Simulation summary

A freestanding sheet of gallium(II) sulfide (P6₃mc) (2-layer) was studied in r2SCAN+D3(BJ) (remark: doubtful), where its hole effective mass mh* harmonically averaged over directions equals 4.416 m_e. Within LDA, ordered WSe₀.₅Te₁.₅ (C2/m) is found to have a hole effective mass mh* harmonically averaged over directions of 1.466 m_e. BaPbMoWO₈ (I4̄) was studied in GGA-PBEsol, where its hole effective mass mh* harmonically averaged over directions equals 2.836 m_e and its formation energy referenced to the I4̄ phases of Pb₂MoWO₈ and Ba₂MoWO₈ equals 6.530 meV/atom. Bi4Se3S3 (P2/m) was studied in PBE+D3(BJ), where its hole effective mass mh* harmonically averaged over directions equals 0.202 m_e, its Hill-averaged shear modulus GH equals 23.25 GPa, its Hill-averaged Young's modulus equals 57.64 GPa, its Γ-point frequency of the computational cell's topmost phonon branch equals 238.0 cm⁻¹ and its formation energy referenced to the R3̄m phases of Bi₂Se₃ and Bi₂S₃ equals 6.882 meV/atom. Al3In3Ga2P2As6 (Pm) was studied in GGA-PBE, where its hole effective mass mh* harmonically averaged over directions equals 0.127 m_e and its formation energy referenced to the Pm phases of In₃GaPAs₃ and Al₃GaPAs₃ equals 9.544 meV/atom. ordered Mg₀.₅Cd₀.₅O (Pm) was studied in r²SCAN (remark: doubtful), where its hole effective mass mh* harmonically averaged over directions equals 0.909 m_e. Al3In3WO12 (R3) was studied in GGA-PBE, where its hole effective mass mh* harmonically averaged over directions equals 5.834 m_e and its formation energy referenced to the R3̄ phases of In₆WO₁₂ and Al₆WO₁₂ equals 46.96 meV/atom. Within GGA-PBE, Al₆WO₁₂ (R3̄) (remark: doubtful) is found to have a hole effective mass mh* harmonically averaged over directions of 0.982 m_e.